Simulation summary

r2SCAN+SOC predicts that Hf₃Ta₄TiSi₄ (space group Amm2) (+2% biaxial strain in the (001) plane, other dimensions held) has a density of states within about 0.4 eV of the Fermi level of 0.522 states/eV per atom.
rVV10 predicts that C14H8AuP6O2 (space group P-1) (at 3 GPa) has a density of states within about 0.4 eV of the Fermi level of 0.092 states/eV per atom.
GGA-PBEsol gives Ni₆CoSi₇ (space group P4/mmm) (-0.5% biaxial strain in the (100) plane) a density of states within about 0.4 eV of the Fermi level of 0.377 states/eV per atom, an energy relative to the unstrained cell of 0.296 meV/atom and a mean in-plane stress, positive in tension of -0.702 GPa.
r2SCAN+rVV10 predicts that Fe₂Pt₅Zn (space group I4/mmm) (spins ferromagnetic) has a density of states within about 0.4 eV of the Fermi level of 0.638 states/eV per atom, a spin polarisation near the Fermi level of -21.65 % and a largest spin moment on one atom of 3.301 μB.
r2SCAN+D3(BJ)-ATM predicts that HfTiIn₄Al₆ (space group I4̄2m) has a density of states within about 0.4 eV of the Fermi level of 0.453 states/eV per atom.
DFT-LDA predicts that Hf₃CN₂ (space group C2/m) (C2/m order with 50% unlike pairs) has a density of states within about 0.4 eV of the Fermi level of 0.262 states/eV per atom.
TASK predicts that VSn₃S₃Se₅ (space group Pm) has a density of states within about 0.4 eV of the Fermi level of 0.202 states/eV per atom, a spin polarisation near the Fermi level of 82.96 % and a largest spin moment on one atom of 1.524 μB.
WC predicts that Pb₄Hg₂Se₅Te (space group P3̄m1) has a density of states within about 0.4 eV of the Fermi level of 0.233 states/eV per atom.